Computed values

When the (100) surface of Z-phase TaCrN (space group P4/nmm) (7.5 Å film) is calculated with TM, the WF is 4.25 eV. When a neutral Zn-on-Hf antisite (18-fold site) in Hf3Cu2Zn9 (space group C2/m) (28-atom cell) is calculated with HSE06 hybrid DFT, the density of states N(E) averaged over approximately E$_F$ ± 0.4 eV is 0.346 states/eV per atom. We ran r2SCAN meta-GGA on the Rb$_2$HOCl(010) surface (space group P2$_1$/m) (8.8 Å thick layer) and found that its electron affinity χ is 1.05 eV. When Bi substituting for Si in InSiTe3 (space group P-31m) (16.7% Bi) is calculated with r2SCAN+D3(BJ) (remark: doubtful), the total spin magnetic moment of the cell is 0.500 Bohr magnetons and the largest single-site spin moment (m$_{max}$) is 0.096 Bohr magnetons. When La$_8$Cd$_5$MgGe$_2$ (space group I4/mmm) is calculated with SG4, the mean atomic volume is 28.0 A^3/atom. When NiAs-type TiS is calculated with HSE12, the density of states N(E) averaged over approximately E$_F$ ± 0.4 eV is 0.323 states/eV per atom. We ran r2SCAN+rVV10 on W$_6$SeS$_3$ (space group Amm2) and found that its mean separation ⟨d⟩ between selenium and its 4 closest neighbors is 2.617 angstrom. When the RuNb$_3$(001) surface (space group Cmcm) (4.5 Å thick layer) is calculated with DFT-LDA, the density of states N(E) averaged over approximately E$_F$ ± 0.2 eV is 1.312 states/eV per atom. We ran TM on BaZn2GeSi (space group I4mm) and found that its density of states N(E) averaged over approximately E$_F$ ± 0.4 eV is 0.192 states/eV per atom. We ran PET-OMat-S (machine-learned potential) on Al$_2$Ni$_4$Hf$_4$SbAs (space group I$\bar{4}$) and found that its speed of sound (shear waves, polycrystal) is 2.938 km s⁻¹ and its θ$_D$ from the mean sound velocity is 374.4 K. We ran r2SCAN meta-GGA on the Al$_3$Co(0001) surface (space group P6$_3$/mmc) (3.7 Å thick layer) and found that its magnetic moment per atom is 0.16 μB/atom. When an Ir$_\text{Si}$ center in B20 NiSi (1 out of 16) is calculated with SCAN+rVV10, the density of states N(E) averaged over approximately E$_F$ ± 0.4 eV is 0.329 states/eV per atom. When the NpLi$_2$Na$_2$O$_5$(010) surface (space group Cm) (4.5 Å thick layer) is calculated with r2SCAN meta-GGA, the electron affinity χ is 2.32 eV. When a V$_\text{Te}^{×}$ center (next to 1 S, 3 Sb and 2 Te) in InSb$_3$S$_2$Te$_4$ (space group P1) (30-atom supercell, referenced to the pure elements) is calculated with rVV10, the defect formation enthalpy ΔH$_f$ is 1.07 eV. When the SnAg$_5$Au$_6$(010) surface (space group C2/m) (13.1 Å thick layer) is calculated with HSE12s, the density of states N(E) averaged over approximately E$_F$ ± 0.2 eV is 0.229 states/eV per atom. When a K$_\text{i}^{×}$ center in KGeF$_3$ (space group P2$_1$/m) (30-atom supercell, referenced to the pure elements) is calculated with SevenNet-l3i5+D3(BJ) (machine-learned potential), the defect formation enthalpy ΔH$_f$ is -0.93 eV. When the (11-20) surface of GaAl2B2As5 (space group R3m) (7.5 Å film) is calculated with rev-vdW-DF2 (remark: doubtful: it includes the strain energy of another functional's geometry), the specific surface energy is 0.65 J/m2. When SnZrPb$_2$O$_6$ (space group R3) is calculated with r2SCAN meta-GGA, the bulk modulus B$_0$ is 120 GPa. We ran SevenNet-0 (machine-learned potential) on Hf6C3N2O (space group C2/m) and found that its bulk modulus B$_0$ is 224 GPa. We ran DFT (PBEsol) on an Al$_\text{Ge}$ center (next to 2 C and 2 Ge) in Ge$_4$SiC (space group I$\bar{4}$m2) (1 out of 20) and found that its density of states N(E) averaged over approximately E$_F$ ± 0.4 eV is 0.150 states/eV per atom. We ran r2SCAN+SOC on a Na$_\text{Sr}$ center (next to 6 Au and 12 Pd) in Au$_5$Pd$_5$Sr$_2$ (space group Pmmm) (1 out of 4) and found that its density of states N(E) averaged over approximately E$_F$ ± 0.4 eV is 0.486 states/eV per atom. When a Ge$_\text{In}$ center (site 1 of 3) in In$_3$BAs$_2$Sb$_2$ (space group P1) (1 out of 12) is calculated with DFT (PBEsol) (remark: doubtful), the ΔE$_{sub}$ is 0.89 eV. When Cl substituting for B (site 1 of 2) in Ta3AlB8 (space group P6/mmm) (12.5% Cl) is calculated with r2SCAN meta-GGA (remark: doubtful: the average over energy may be far from the value at the Fermi level itself, and can even change the other way), the density of states N(E) averaged over approximately E$_F$ ± 0.4 eV is 0.249 states/eV per atom. We ran DFT (PBEsol) on a V$_\text{Te}^{×}$ center (next to 6 Ca) in Ca$_4$BaTe$_5$ (space group C2/m) (30-atom host supercell) (remark: doubtful: the moment doesn't fit the electron count, so bands are partly filled on this k-mesh) and found that its total spin magnetic moment of the cell is 0.996 Bohr magnetons and its largest single-site spin moment (m$_{max}$) is 0.019 Bohr magnetons. When the VCuO$_3$(010) surface (space group Cm) (9.4 Å thick layer) is calculated with DFT (PBEsol), the electron affinity χ is 4.68 eV. We ran PET-OMat-S (machine-learned potential) on a V$_\text{B}^{×}$ center (site 1 of 3) in Ir$_3$Mo$_2$B$_5$ (space group Imm2) (50-atom supercell, referenced to the pure elements) and found that its defect formation enthalpy ΔH$_f$ is 1.31 eV. When the (11-20) surface of Cd3HgS2Te2 (space group P3m1) (10.9 Å film) is calculated with BEEF-vdW, the electron affinity χ is 4.45 eV. We ran DFT-LDA on CrNa$_2$F$_4$ (space group P2$_1$/c) and found that its largest single-site spin moment (m$_{max}$) is 3.969 Bohr magnetons. When HfW3Pd4Si4 (space group Pm) is calculated with DFT (PBEsol), the D$_{calc}$ is 12.08 g cm⁻³, the average nearest-neighbor distance is 2.456 angstrom, the a-axis length is 6.379 angstrom, the b is 3.690 angstrom, the c-axis lattice parameter is 7.409 angstrom and the β (conventional cell) is 90.77 °. We ran r2SCAN+SOC on the RuHfSb(110) surface (space group F$\bar{4}$3m) (4.4 Å thick layer) and found that its density of states N(E) averaged over approximately E$_F$ ± 0.2 eV is 1.054 states/eV per atom. We ran vdW-DF-C09 on the BiSnCs(11$\bar{2}$0) surface (space group P6$_3$mc) (9.2 Å thick layer) and found that its specific surface energy is 0.50 J/m2. When NiMnSrAs$_2$ (space group I$\bar{4}$m2) is calculated with DFT (PBEsol), the single-crystal elastic constant C13 is 57.88 GPa, the single-crystal elastic constant C33 is 69.20 GPa, the single-crystal elastic constant C44 is 37.44 GPa, the largest single-site spin moment (m$_{max}$) is 2.839 Bohr magnetons, the ν (Hill average) is 0.311 and the longitudinal sound velocity v$_l$ (polycrystalline) is 4.130 km s⁻¹.